Computed values

According to r²SCAN + harmonic transition-state theory, a silicon dangling bond with three oxygen back bonds near the interface between SiO2 and Si(001) (model 2) (2.6 Å into the amorphous SiO2 from interface 1, total charge 0, reaction: Si-F + H2O → Si-OH + HF) (remark: one path at one site in one model; only H's modes are counted; no tunnelling; not checked against measurements) has a forward kinetic isotope effect, kH/kD, at 125 °C of 3.6, a forward kinetic isotope effect, kH/kD, at 400 °C of 2.4, a KIE (kH/kD) of the reverse reaction at 125 °C of 2.8 and a KIE (kH/kD) of the reverse reaction at 400 °C of 2.0. According to r²SCAN + harmonic transition-state theory, an ordinary Si-N bond near the interface of Si4O5N2 with Si(001) (0.9 Å into the Si from interface 1, total charge 0, reaction: Si-N + H2 → Si-H + H-N) (remark: one path at one site in one model; only H's modes are counted; no tunnelling; not checked against measurements) has a forward kinetic isotope effect, kH/kD, at 125 °C of 2.4, a forward kinetic isotope effect, kH/kD, at 400 °C of 2.0, a KIE (kH/kD) of the reverse reaction at 125 °C of 3.1 and a KIE (kH/kD) of the reverse reaction at 400 °C of 2.1.